DFT results

| compound | system | theory | remark | reaction energy for desorption of the gaseous product [eV] |
|---|---|---|---|---|
| clean (111) facet of Pt | reaction C5H4N* + H2 → pyridine + H* at a full inhibitor layer of pyridine (bound by pyridine → C5H4N* + ½ H2; 4.2 per nm²), A = 1.67 nm² per cell | rev-vdW-DF2//r²SCAN+rVV10 | r2SCAN+rVV10 missed its lab check on layers' densities and losses | 0.92 |
| amorphous SiO2 with 4.1×10¹⁴ OH/cm² | reaction O-H* + Mn(EtCp)2 → O-Mn(EtCp)* + EtCpH (Mn(EtCp)2 = bis(ethylcyclopentadienyl)manganese), A = 1.45 nm² per cell | optB88-vdW//r²SCAN+rVV10 | not checked against measurements; one patch of a glass that a learned potential made; the slab has a lower form | 1.55 |